r2SCAN with independent particles and r2SCAN's gap, at 532 nm gives Cs4HfO4 (P21/c) (gap: own, wavelength: 532, thickness: 500) an index of refraction at λ = 532 nm (if hν is below the direct bandgap) of 1.86 and a refractive-index anisotropy Δn at 532 nm (when below the direct energy gap) of 0.024.
r2SCAN with independent particles and HSE06's gap, at 532 nm predicts that Ba3In2O6 (I4/mmm) (gap: HSE06, wavelength: 532, thickness: 500) has an index of refraction at λ = 532 nm (if hν is below the direct bandgap) of 2.10 and a refractive-index anisotropy Δn at 532 nm (when below the direct energy gap) of 0.050.
r2SCAN with independent particles and G0W0's gap, at 532 nm gives polar orthorhombic HfO2 (No. 29) (gap: G0W0, wavelength: 532, thickness: 500) an index of refraction at λ = 532 nm (if hν is below the direct bandgap) of 2.10 and a refractive-index anisotropy Δn at 532 nm (when below the direct energy gap) of 0.050.